First-principles data

crystal, space group, theory, E_form [eV/atom]
hafnium zirconium tantalum selenide (HfZrTa₂Se₈), P2/m, PBE+D3(BJ), -1.03